First-principles data

crystal, space group, system, expt., functional, remark, result
B11 TiAg, #129, -, -, optB88-vdW, -, "near-Fermi-level density of states (DOS, window half-width ≈ 0.2 eV) 0.517 states/eV per atom; average v_F 3.750 10⁵ m/s"
Y3Rh2Ag, P4/mmm, +0.75% biaxial strain in the (001) plane, -, PBEsol, -, mean in-plane stress σ_∥ (positive = tensile) 0.886 GPa
SrBi₂O₆, #162, +4.5% biaxial (101̄0) strain at constant perpendicular cell length, -, PET-MAD-S 1.6 (machine-learned potential), without LO-TO splitting, maximum zone-center phonon frequency (no LO-TO splitting) 534 1/cm
SrCu₂Al₉, #191, -, -, r²SCAN, -, "near-Fermi-level density of states (DOS, window half-width ≈ 0.4 eV) 0.382 states/eV per atom"
Ba₄N₂FCl, #166, -, -, PET-MAD-S 1.6 (machine-learned potential), -, formation enthalpy -1.82 eV atom⁻¹
Ta₄Si₂CN, #164, -, -, r²SCAN, -, electron-phonon resistivity at 300 K 35.1 μΩ cm
omega-iron, #191, -, "Fe (fcc, Fm-3m): ordered moment = 0.7 μB (for Fe, metastable fcc phase)", r2SCAN+SOC, -, "near-Fermi-level density of states (DOS, window half-width ≈ 0.2 eV) 0.669 states/eV per atom; maximum site-projected spin moment 2.886 μ_B; largest single-atom μ_orb (magnitude) 0.055 μ_B"
MgTiGa₂, #123, -, -, LDA, -, formation enthalpy -0.38 eV atom⁻¹
BaPd₂Au, #166, -, -, BEEF-vdW, -, V/N 25.8 A^3/atom
Ti2MoNbC4, P4mm, -, -, PBEsol+DMFT, -, highest long-lived on-site d-electron moment in the paramagnetic (PM) phase 0.128 μ_B; instantaneous d-shell moment (maximum over sites) 1.730 μ_B; mass enhancement m*/m 1.083
CaMgSe₂, #123, -, -, r²SCAN, -, formation enthalpy -1.82 eV atom⁻¹
Zn3Ag5Al4, Cm, -, -, r²SCAN, doubtful: the cell and its end members may not have kept one structure, enthalpy of mixing ΔH_mix from the Cmcm end members Ag₂Al and Zn₂Al -24.09 meV atom⁻¹
TiCu₅, #65, -, -, r2SCAN+SOC, -, "near-Fermi-level density of states (DOS, window half-width ≈ 0.2 eV) 0.701 states/eV per atom"
Al₃PSb₂, #44, (001)-plane biaxial strain: +3%, -, r²SCAN, -, energy relative to the unstrained structure 14.03 meV atom⁻¹; mean in-plane stress σ_∥ (positive = tensile) 2.773 GPa
AuAg₂In, #119, -, -, BEEF-vdW, -, V/N 19.7 A^3/atom
RbK3Na4S4, I4mm, -, -, r²SCAN, -, V/N 26.3 A^3/atom